Calculated properties

| Compound | Space group | Functional | Result |
|---|---|---|---|
| BiPt₄Te₈ | R3̄m | r²SCAN+rVV10 | maximum ρλ over the transport axes 37.7 ×10⁻¹⁶ Ω m² |
| W2Co3Si | P63/mmc | DFT (r2SCAN) | maximum ρλ over the transport axes 15.8 ×10⁻¹⁶ Ω m²; degree of spin polarization of the current 17 % |